Computed values

Calculations on B4TaY (space group P6/mmm, No. 191) with DFT-r2SCAN yield a G-modulus of 226 GPa and a Young's modulus of 512 GPa.
With r2SCAN+U, we obtain for BiCuO2 (space group C2/c, No. 15) a G-modulus of 13 GPa and a Young's modulus of 34 GPa.
Calculations on CsO3Pa (space group Pm-3m, No. 221) with DFT-r2SCAN yield a G-modulus of 73.2 GPa and a Young's modulus of 187 GPa.
With r2SCAN+rVV10, we obtain for Ag2SeO3 (silver selenite) (space group P2_1/c, No. 14) a G-modulus of 9 GPa and a Young's modulus of 26 GPa.